Computed values

Task: estimate the HISS result for Zn₄Mo in Im3̄m, #229 (remark: doubtful; without LO-TO splitting).
Answer: top optical phonon 258 cm-1